Computed values

r2SCAN gives cubic YAgCuSn (space group F-43m) (cell parameters taken from YAgCuPb) a reflectance at 589 nm of 61.22 %, a refractive index at 589 nm of 2.979, an extinction coefficient at 589 nm of 3.859, a refractive index at 193 nm of 0.946 and an extinction coefficient at 193 nm of 2.043. rMS-RPBEl predicts that hexagonal Hf4InC2Bi (space group P-6m2) has a reflectance at 589 nm of 49.20 %, a refractive index at 589 nm of 3.093, an extinction coefficient at 589 nm of 2.757, a refractive index at 193 nm of 1.546 and an extinction coefficient at 193 nm of 2.375.